scheelite-type WSrO4, -0.8% [110] uniaxial strain
functional: GGA-PBEsol
cell volume per atom: 14.4 Å³ per atom